Calculated properties

GaIn<sub>2</sub>Zr (I4/mmm) was studied in DFT-LDA, where its mean atomic volume equals 19.6 Å3/atom. Within r2SCAN meta-GGA, HfReS<sub>8</sub>Sn<sub>2</sub> (C2/m) is found to have a formation energy per atom of -0.74 eV per atom. CsI<sub>4</sub>K<sub>2</sub>Rb (P2/m) (at 4 GPa) was studied in HSE06+BSE, where its refractive index at λ = 589 nm from the Bethe–Salpeter equation equals 2.017. Al<sub>6</sub>Hf<sub>2</sub>Zr (P6/mmm) was studied in PET-OMat-S (machine-learned potential), where its compression modulus equals 109 GPa. Br<sub>2</sub>ClTi (P1) was studied in rVV10, where its total magnetic moment per atom equals 0.25 μ_B/atom. CuSnBi (F-43m) (at 3 GPa) was studied in PBEsol+D3(BJ) (remark: without LO-TO splitting), where its highest Γ-point phonon frequency equals 137 cm^-1. Within PET-OMAD-S (machine-learned potential), Hf3SnO8 (P-43m) is found to have a G<sub>Hill</sub> of 27.99 GPa, a Hill Young's modulus E<sub>H</sub> of 80.57 GPa, an elastic constant C<sub>11</sub> of 264.7 GPa, an elastic constant C<sub>12</sub> of 199.7 GPa, an elastic constant C<sub>44</sub> of 25.32 GPa and a Poisson's ratio (Hill) of 0.439. As<sub>2</sub>Na<sub>4</sub>Zn (R-3m) (-2.4% biaxial strain in the (0001) plane) was studied in WC, where its lowest Γ-point phonon frequency excluding acoustic modes (imaginary reported as negative) equals 36.69 cm^-1. Within SevenNet-l3i5 (machine-learned potential), Ag<sub>4</sub>Cl<sub>5</sub>Li (I4/m) is found to have an elastic constant C<sub>44</sub> of 8.19 GPa, a Poisson's ratio (Hill) of 0.408, a v<sub>L</sub> (polycrystal) of 3.164 km/s, a transverse acoustic velocity v<sub>T</sub> in polycrystalline form of 1.250 km/s and a Θ<sub>D</sub> (elastic) of 151.9 K. F<sub>6</sub>K<sub>2</sub>MgZn (Fm-3m) was studied in r2SCAN meta-GGA, where its formation energy per atom equals -3.20 eV per atom. Within GGA-PBEsol, AsHfP (P4/nmm) is found to have a mean atomic volume of 16.9 Å3/atom. Within GLLB-SC, Hf<sub>2</sub>PtS<sub>8</sub>Sn (C2/m) is found to have a m<sub>e</sub>* of 0.44 m_0.